Computed values

Formula  Symmetry  System  Theory  Remark  Result
Pd₁₂W₂V  I4/m  -  BEEF-vdW  -  electronic density of states near the Fermi level (within about 0.4 eV) 0.843 states/eV per atom; energy of mixing ΔE_mix (reference states: VPd₄ and WPd₄, both in space group I4/m) -0.518 meV/atom
CdPb₅S₃Se₃  Pmm2  Cl atom occupying a S lattice site (site 1 of 3), 1 in 6  r2SCAN meta-GGA  -  substitutional energy -0.08 eV
SnTi₃C  P4/mbm  (100)-oriented surface, 8.9 Å film  r2SCAN meta-GGA  -  electronic density of states near the Fermi level (within about 0.2 eV) 0.840 states/eV per atom
In₄AgRh₅  P4/mmm  (101)-oriented surface, 9.4 Å film  GGA-PBEsol  -  electronic density of states near the Fermi level (within about 0.2 eV) 0.644 states/eV per atom
MgCd3SSe3  Cm  (010) surface, 6.4 Å film  PBEsol+D3(BJ)  doubtful: it includes the strain energy of another functional's geometry  surface energy γ 0.65 J/m^2
Zn₃Cd₅S₆Te₂  R3m  Hg atom occupying a Cd lattice site (site 5 of 5), 1 in 15  r2SCAN meta-GGA  -  cell parameter a 4.121 Å; lattice parameter c 82.57 Å; ⟨d_NN⟩ (dopant site, 4-fold coordination) 2.568 Å; relative change in volume per atom 0.085 %
Sr2AlBiO6  I4/m  (100) surface, 11.1 Å film  DFT-LDA  doubtful: it includes the strain energy of another functional's geometry  surface energy γ 1.41 J/m^2
SnLaMg₂Ge  I4mm  (100)-oriented surface, 11.0 Å film  PET-MAD-S 1.6 (machine-learned potential)  -  surface energy γ 1.15 J/m^2
AsTe2  P-3m1  -  HSE06 hybrid DFT  -  electronic density of states near the Fermi level (within about 0.2 eV) 0.595 states/eV per atom
LiCu2Si  Fm-3m  (110) surface, 8.0 Å film  r2SCAN meta-GGA  -  surface energy γ 1.09 J/m^2
Al₃Ga₅As₄Sb₄  Cm  neutral Al vacancy (site 3 of 3), 32-atom cell, from the pure elements  r2SCAN+D4  doubtful  E_f 3.23 eV
Ga₃LaMg₄  P4/mmm  neutral Ga antisite on the Mg site, 32-atom cell, from the pure elements  r2SCAN meta-GGA  -  E_f -0.06 eV
HfCr3Ge2  P63/mmc  neutral Cr vacancy (7-fold site), 36-atom cell  GGA-PBEsol  doubtful  mean outward displacement of first-shell atoms from the defect site -0.146 Å; greatest distance moved by any host atom 0.266 Å
B2 AlCo  -  Cu atom occupying a Co lattice site, 1 in 16  r2SCAN meta-GGA  -  substitutional energy 1.03 eV
Ga₃Pd₄Ge  R3  -  r2SCAN+SOC  -  electronic density of states near the Fermi level (within about 0.4 eV) 0.226 states/eV per atom
Ga₂Ni₅Sb  I4/mmm  -  SevenNet-0 (machine-learned potential)  -  incompressibility 163 GPa